First-principles data

With r²SCAN+U, we obtain for NiCr2TcO6 (space group R3) a volume of 10.1 Å³/atom. Calculations on GeI2Br (space group C2/m) with r²SCAN+D4 yield a volume of 41.5 Å³/atom. Calculations on Hg3ZnBr4 (space group C2/m) with r²SCAN+D4 yield a volume of 29.2 Å³/atom. Calculations on NaCrF4 (space group P21/c) with r²SCAN+U yield a volume of 12.4 Å³/atom. With DFT (r2SCAN), we obtain for RbBe4As3 (space group P4/mmm) a volume of 18.0 Å³/atom. With DFT (r2SCAN), we obtain for KLaNb2O7 (space group Amm2) a volume of 15.2 Å³/atom. Calculations on half-Heusler TaRuSb with r²SCAN+rVV10 yield a volume of 19.3 Å³/atom. Calculations on CrUO6 (space group C2/c) with r²SCAN+U yield a volume of 17.6 Å³/atom. With DFT (r2SCAN), we obtain for Cu2AuVS4 (space group P-42m) a volume of 21.1 Å³/atom. With r²SCAN+U, we obtain for NaCrZrF7 (space group Cmcm) a volume of 14.3 Å³/atom. With r²SCAN+rVV10, we obtain for Ba(OH)Cl·2H2O (space group P4/nmm) a volume of 12.3 Å³/atom. Calculations on UCuGa (space group P6_3/mmc) with DFT (r2SCAN) yield a volume of 17.6 Å³/atom.